Computed values

compound	system	method	remark	minimum segregation energy over all sites, relative to a substitutional site in bulk Mo (negative if bound) [eV]
Y-doped Σ9 (114)[1-10] symmetric tilt grain boundary in bcc Mo	1 solute atom per 0.84 nm²	GGA-PBEsol	the same calculation in r2SCAN missed its lab check	-2.44